Calculated properties

Crystal	Space group	System	Theory	Remark	Result
amorphous Ga-Zn oxide (Ga:Zn = 1:1)	-	H atom (neighbours Ga at 1.67 Å (which has 4 O), Zn at 1.76 Å (3 O); nearest O at 2.61 and 2.62 Å) at an O vacancy holding two H (charge 0; as two H on metals; the missing O was bonded to 2 Ga and 1 Zn; nearest metals Ga at 1.8 Å, Zn at 2.0 Å, Zn at 3.0 Å, Zn at 3.1 Å and Ga at 3.2 Å)	HSE06 on r2SCAN geometries	such values missed their lab check, which had only other elements; a learned potential made the glass; includes a lasting rearrangement of the glass	nuclear quadrupole coupling constant C_Q of ²H 0.081 MHz; η (EFG) 0.15
HF-induced splitting of AlCl2(H2O)-NHAl(OH)2(H2O) (AlN model cluster) at its Al–N bond with H3O⁺ as co-reactant under aqueous conditions	-	3 additional explicit water molecules, 1 M preassociated etchant, incoming ligand binds to the metal first	PBE0-D3(BJ)/SMD//B3LYP-D4	this method missed its lab check; includes the metal's uptake of water; the metal may hold too few waters; forms with a further bridge, which can be much lower, were left out	Gibbs free energy of the reactant complex relative to the separated reactants at 25 °C -53.9 kJ mol⁻¹; relative Gibbs energy of TS1 (Al-F formation, 25 °C, separated reactants taken as zero) -28.2 kJ mol⁻¹; intermediate free energy referenced to the free reactants (bond not yet broken, entering group other than water bonded to the metal, 25 °C) -65.2 kJ mol⁻¹; Gibbs free energy of TS2 (Al–N bond cleavage) relative to the separated reactants at 25 °C -11.9 kJ mol⁻¹; relative Gibbs energy of the post-reaction complex (25 °C, separated reactants as zero) -123.4 kJ mol⁻¹
Ge(100) slab with I surface coverage of 6.3 atoms per square nanometre, built from the bare p(2×2) surface with buckled dimers	-	removal of one surface atom as GeI4(g), 1.28 nm² cell	rev-vdW-DF2//r2SCAN+rVV10	not checked against measurements; an upper bound	E<sub>removal</sub> (easiest site found, any ligands from the surface) 3.81 eV
a Si dangling bond (backed by two Si and one O) near the interface of HfO2 on Si(001)	-	0.4 Å into the Si from interface 1, the upper (001) face of Si against HfO2, total charge 0, reaction: Si• + HCl → Si-Cl + H	HSE06	one path at one site in one model; the released atom ends up bonded, not free; an end point may not be fully relaxed; the climb out of an intermediate well exceeds this barrier; more than one step, with one saddle converged; the path dips below its end; the products have a lower arrangement; not checked against measurements	reverse reaction barrier 0.83 eV
zircon-type ZrSiO<sub>4</sub>	-	V<sub>O</sub>-V<sub>O</sub>, charge -3, spin 1/2, about C1 symmetry	r2SCAN on HSE06 geometries	-	spin population summed over all O atoms 0.20 electrons; spin population summed over all Si atoms 0.07 electrons; spin population summed over all Zr atoms 0.73 electrons
ceria (CeO<sub>2</sub>)	Fm-3m, cubic	Be<sub>Ce</sub>	r2SCAN with HSE06 band edges	-	most positive stable charge 4 e; lowest thermodynamically stable charge state -2 e
one Zn_Ti substitutional defect at 2.2 Å depth under the TiN(100) surface	-	-	rev-vdW-DF2	-	perpendicular height of zinc measured from the outermost atoms of the clean surface -2.14 Å; displacement Δr of Zn from its nominal lattice site 0.06 Å; minimum Zn–N interatomic distance 2.13 Å; net Bader charge of Zn 1.10 e; largest shift in a host atom's position 0.08 Å
wurtzite GaN	P63mc	Ca on Ga's site next to interstitial Be, in its lowest form at each charge	r2SCAN	not checked against measurements	relaxation volume of the defect with charge +1, electron chemical potential at the VBM 17.1 Å3; relaxation volume ΔV<sub>rel</sub> of the +1 charge state, Fermi energy at the conduction band edge 22.8 Å3; linear strain dependence of the formation energy under in-plane biaxial tension on (001), defect charge +1, Fermi level pinned at the valence band edge -350 meV/%; strain sensitivity of the defect formation energy under [100] uniaxial tensile stress, signed minimum over orientations (q = +1, Fermi level at VBM) -138 meV/%; strain coefficient of the formation energy (tension positive) for uniaxial loading along [100] with free lateral relaxation, most positive over orientations, charge +1, Fermi level at E<sub>V</sub> -79 meV/%
subsurface interstitial N under the Si/Ti-terminated C54-TiSi2(131) surface	-	axes a < b < c, the most weakly bound atom of an adsorbed layer of 9.5 N atoms/nm² (7 per cell), with the others left on the surface, most stable site up to 2.15 Å deep	rev-vdW-DF2	the layer reconstructs the surface, and other reconstructions may be lower	maximum host-atom displacement induced by all N atoms in the cell 1.65 Å; substrate deformation energy per supercell caused by all its N atoms 4.69 eV
rearranged form of fluorinated wurtzite ZnO(10-10), with F, after adsorbing 6.0 HF per nm²	-	reaction HF(g) → HF(surface, split or whole), 1.34 nm² cell	r2SCAN+rVV10	not checked against measurements; a rebuilt layer, which a real surface needn't reach	mean differential reaction energy over the range from zero to this coverage -1.32 eV; average reaction energy from 4.5 per nm² to this coverage -1.70 eV
zinc blende SiC	-	N<sub>i</sub>, net spin 0 μB at charge +1 and 1 μB at charge 0	r2SCAN	the spin is unsure; a lower electronic state was found; such barriers missed their lab check, and real ones can be far lower	classical barrier to electron trapping by the defect in charge state +1, from configuration-coordinate curves 0.18 eV; non-radiative electron-capture barrier by Marcus theory, starting from charge state +1 0.23 eV; classical hole-capture energy barrier from the crossing of the configuration-coordinate curves, initial charge 0 0.11 eV; Marcus barrier height for hole trapping at the defect with charge 0 0.06 eV
wurtzite Ga<sub>0.67</sub>Sc<sub>0.33</sub>N(0001) film sandwiched between two W(110) electrodes under short-circuit boundary conditions	-	8 cation planes thick, ordered alloy with zigzag chains of the rarer cation, bcc W strained to fit the film, single domain	LDA on r2SCAN+rVV10 geometries	the same calculation in HSE06 missed its lab check; an interface reacted	electron barrier height for polarization directed away from the interface 0.96 eV; n-type Schottky barrier with polarisation pointing towards the interface 1.57 eV; hole barrier height for polarization directed away from the interface 2.12 eV; hole barrier Φ<sub>h</sub> at the interface with positive bound polarization charge 1.51 eV
monoclinic HfO2(001) between Ti3AlC(001) electrodes	-	O atom (bonded to 1 Si at 1.63 Å, 1 Hf at 2.04 Å and 1 Ti at 2.07 Å; bonded to the added Si; 2.0 Å into the monoclinic HfO2(001) from the electrode's outer plane) at Si on Hf's site (2.9 Å into the monoclinic HfO2(001) from the electrode's outer plane) in a stack	r2SCAN ΔSCF	atoms' shifts narrowly missed their lab check; one small model of the interface; the stack's own moments are left out	ΔBE (O 1s, same atom, with defect minus without) 1.07 eV
loss of one O atom from adsorbed MoO<sub>2</sub>Br<sub>2</sub> to the Mo(321) surface, leaving MoOBr<sub>2</sub>* and O*, at a NH precoverage of 12.6 per nm²	-	1.11 nm² cell	harmonic transition-state theory on rev-vdW-DF2	this method missed its lab check on clean surfaces' barriers; the barrier may be far too high, as the top wasn't joined to the reactant; no saddle, as the path falls straight to the products; may be too fast, as any rise to the separated fragments isn't counted	base-10 logarithm of the reaction probability per incident gas molecule at 300 °C, if not blocked by the layer 0.0
Ti at the coincidence interface of Rh(111) with two sheets of graphene	-	one solute atom per 0.81 nm², matched at 13:16 surface cells, rotated by 13.9°, graphene strained by -1.6% and -1.6%	RPBE+D4	the same calculation in r2SCAN missed its lab check; an idealized interface, with no sites tried inside the graphene; its dispersion energy is unsure; its electronic state is unsure	Rice-Wang strengthening potency per solute atom for solute remaining on graphene after fracture (negative for an embrittler) 6.43 eV
Ga on Al's site near the interface of amorphous Al2O3 on amorphous InGaZn4O7	-	1.0 Å into the amorphous Al2O3 from interface 2, at a site bonded to 5 O	HISS	one site in one model; shallow levels aren't counted	equilibrium charge state over the entire bandgap of amorphous InGaZn<sub>4</sub>O<sub>7</sub> 0.00 e
Mg substituting for Ni at the Σ3 (111)[1-10] symmetric tilt grain boundary in CsCl-type NiAl	-	1.76 solute atoms per nm²	PBEsol	not checked against measurements	segregation energy at the most favorable site relative to the corresponding bulk NiAl site, negative if segregating -0.33 eV
Zn on In's site with added H near the interface of amorphous Al2O3 on bixbyite In2O3(001)	-	3.9 Å into the bixbyite In2O3 from interface 1	TASK	one site in one model; one charge is only metastable; its depth differs with its charge; the same calculation in HSE06 missed its lab check	E<sub>V</sub>-referenced ε(+1/0) of bixbyite In<sub>2</sub>O<sub>3</sub> -0.53 eV
C	Fd-3m	Li on C's site, charge -1, spin 1, about Cs symmetry	r2SCAN on HSE06 geometries	-	spin population summed over all C atoms 1.82 electrons; spin population summed over all Li atoms 0.18 electrons
HfF4(100)	-	reaction Hf* + 4 F* + 2 THF(g) → Hf vacancy + HfF4(THF)2(g) at a top Hf atom (originally bonded to 6 F), 1.52 nm² cell	HSE06-D3(BJ)//r2SCAN+rVV10	not checked against measurements	overall reaction energy per removed atom 1.43 eV
amorphous In-Ga-Zn-O (In:Ga:Zn = 2:3:1)	-	H atom (of a hydroxyl; nearest O at 0.972 and 2.21 Å; its O has Ga at 2.01 Å (which has 5 O), In at 2.18 Å (6 O), In at 2.38 Å (6 O)) at interstitial H (charge +1; as a hydroxyl; nearest metals Ga at 2.5 Å, In at 2.6 Å, In at 2.8 Å, In at 2.8 Å and In at 3.1 Å)	r2SCAN	such values missed their lab check, which had only other elements; a learned potential made the glass	nuclear quadrupole coupling constant C_Q of ²H 0.276 MHz; η (EFG) 0.09
monoclinic Ga<sub>2</sub>O<sub>3</sub>	-	Ca<sub>Ga</sub>-C<sub>O</sub>, charge 0, spin 1/2, on the O site with 3 Ga at a mean 1.91 Å and the Ga site with 6 O at a mean 2.00 Å, about C1 symmetry, nucleus: Ga with 5 O at 1.99 to 2.08 Å and 1 C at 2.06 Å, 2.06 Å from the atom with the most spin	r2SCAN on HSE06 geometries	the isotropic part lacks core polarization; in a test radical the isotropic part was over 25% off the all-electron value	isotropic hf interaction constant a of ⁶⁹Ga -69.1 MHz; dipolar hyperfine coupling T(⁶⁹Ga) (A∥ = A<sub>iso</sub> + 2T) 5.63 MHz
the reaction Ru(CH2CHCHCH2)(PhEt)* → Ru(CH2CHCHCH)(PhEt)* + H* on Ru(0001) precovered with 7.5 O per nm²	-	1.59 nm² cell, PhEt: ethylbenzene	r2SCAN+rVV10//rev-vdW-DF2	the same calculation in rev-vdW-DF2 missed its lab check on clean surfaces' barriers; an adsorbate's ring lies on the surface, and has nearly left its metal; an adsorbed state may be short-lived; the barrier may be far too high, as the path may not begin at the reactant's lowest pose	activation energy from the adsorbed reactant 0.83 eV
cleavage of the Si–N bond of the silicon nitride cluster model SiF<sub>3</sub>-NHSiH<sub>3</sub> by H<sub>3</sub>PO<sub>4</sub> in aqueous solution	-	3 further explicit waters, etchant at 1 mol/L, associative path	LC-ωPBE-D3(BJ)/SMD//B3LYP-D4	this method missed its lab check	Gibbs free energy of the first intermediate (adduct) relative to the separated reactants at 25 °C 7.7 kJ mol⁻¹
the reaction CCHCHCHCC* → CCHCHCHC* + C* on Rh(100)	-	-	optB88-vdW//rev-vdW-DF2	the same calculation in rev-vdW-DF2 missed its lab check	activation energy from the adsorbed reactant 1.13 eV
hexagonal La<sub>2</sub>O<sub>3</sub>	P-3m1, trigonal	Ge<sub>La</sub>, net spin 1 μB at charge 0 and 0 μB at charge -1, in a metastable form at charge -1	HISS	one charge is never the lowest (negative U); the host also self-traps holes; such values missed their lab check	vertical emission energy for radiative hole capture at charge state -1 1.61 eV; vertical optical ionization energy, hole to the valence band, initial charge state 0 5.42 eV
amorphous In-Ga-Zn oxide (In:Ga:Zn = 1:4:1)	-	Zn atom (with a share of the trapped electrons; neighbours O at 1.90, 1.96 and 2.10 Å; nearest metal In at 2.61 Å; 3.37 Å from the defect) at interstitial H (charge -1; as a hydroxyl; nearest metals Ga at 2.2 Å, Ga at 2.7 Å, Ga at 2.7 Å, Ga at 2.8 Å and In at 3.0 Å)	r2SCAN	not checked against measurements; a learned potential made the glass; metals trap two of the electrons, and in HSE06 such forms are almost never as stable as charge +1; includes a lasting rearrangement of the glass; without the cell's charged background, about 0.2 eV higher per unit of positive charge; with the core hole its sign may differ	initial-state ΔBE(Zn 1s) vs. the Zn mean in the defect-free film 0.40 eV; Zn 1s binding energy shift in the initial-state approximation, relative to the same atom without the defect 0.18 eV
InGaZnO<sub>4</sub> (R3m) containing 3.1×10²¹ cm⁻³ of Br_O defects (6.25% of O sites)	-	crystal with Ga and Zn in separate layers, periodic array of neutral dopants, site beside 1 Ga and 3 Zn, at the undoped r2SCAN lattice, site symmetry 3m, no spin-orbit coupling	TASK on r2SCAN geometries	not checked against measurements; the structure may be peculiar to so small a cell	number of delocalised electrons contributed per dopant 1
Si(111) with each topmost Si atom capped by a single OH group	-	band of the rock of CH3 bonded to Si (the 3rd highest in wavenumber of 3 such; one mode per cell) at the reacting site after the step O-H* + SiMe3(NMe2) → O-SiMe3* + HNMe2, 1.2 nm² cell	PBEsol	not checked against measurements; an idealized termination; the product may have lower forms; rough, from few k-points	IR band intensity per simulation cell (sum over both field directions parallel to the surface) 0.4 km/mol
Q³ α-cristobalite SiO<sub>2</sub>(101) surface (4.9 SiOH nm⁻²)	-	band of the Si-O stretch of OH bonded to Si (mixed with the bend of OH bonded to Si; motion of the slab's own bonds; 6 modes per cell) at the reacting site before the step O-SiMe3* + Si2Cl6 → O-Si(SiCl3)Cl2* + SiMe3Cl (earlier: SiMe3(NMe2) binds at O-H and loses NMe2 as HNMe2; SiCl3 = trichlorosilyl), 1.6 nm² cell	rev-vdW-DF2	not checked against measurements	infrared intensity per cell for polarization perpendicular to the surface 420 km/mol
gas-phase dissociation MoCl3(NMe2) → MoCl3 + NMe2	-	-	CCSD(T)//ωB97X-D3(BJ)	not checked against measurements	bond strength (BDE, 0 K) 2.98 eV
alpha-Al<sub>2</sub>O<sub>3</sub>	R-3c, rhombohedral	V<sub>O</sub>-Ge<sub>Al</sub>, net spin 1 μB at charge +2 and 0 μB at charge +1	HISS	one charge is never the lowest (negative U); such barriers missed their lab check, and real ones can be far lower	non-radiative electron-capture barrier by Marcus theory, starting from charge state +2 2.49 eV; classical hole-capture energy barrier from the crossing of the configuration-coordinate curves, initial charge +1 0.11 eV; Marcus barrier height for hole trapping at the defect with charge +1 0.10 eV